## KGe3Te4 (space group Cmmm)
r2SCAN+rVV10 results
net magnetic moment: 0.00 μB per atom

## triclinic La₈BiSc₇O₂₄ (space group #2)
HSE06 results
calculated band gap with spin-orbit coupling: 3.70 eV
density: 6.14 g/cm³
energy above competing phases: 40 meV/atom

## tetragonal AgAlSiSe₄ (space group #82), (100) slab
r2SCAN+rVV10 results
surface energy: 0.78 J/m²

## rhombohedral Ce₂SiBr₂ (space group #166)
r2SCAN+D4 results
remark: the magnetic order is undecided
net magnetic moment: 0.00 μB per atom

## orthorhombic CaPb₃Te₄ (space group #65)
r2SCAN results
volume: 34.5 Å³ per atom

## AgAsS2 (space group R-3), neutral As vacancy, As-rich
r2SCAN+rVV10 results
formation energy: 2.15 eV

## tetragonal FeAlSi (space group #107), pair: Al Si
a learned potential results
cost of the cheapest exchange of two atoms by a learned potential, in cells that it relaxed and DFT didn't: 0.24 eV
height of the lowest other order in the smallest cells, or in any if it lies clearly below the crystal, by a learned potential, in cells that it relaxed and DFT didn't: -9 meV per atom

## orthorhombic FeBeB (space group #62)
r2SCAN results
shear modulus: 122 GPa
Young's modulus: 296 GPa

## tetragonal Y₅InTe₄ (space group #87), (310) slab
r2SCAN+rVV10 results
surface energy: 0.66 J/m²

## K-phase YSiO₂N (space group #15)
r2SCAN results
net magnetic moment: 0.00 μB per atom

## orthorhombic CdAlSbS (space group #29), (010) slab, slab: large
the study of adsorption in HSE06 (starting from r2SCAN+rVV10's structures) results
adsorption energy of CO by HSE06: -0.12 eV

## tetragonal Na₂CuAl₇ (space group #99)
r2SCAN+rVV10 results
density: 2.56 g/cm³
energy above competing phases: 75 meV/atom
cohesive energy: 3.24 eV/atom
states at Fermi level: 0.26 per eV per atom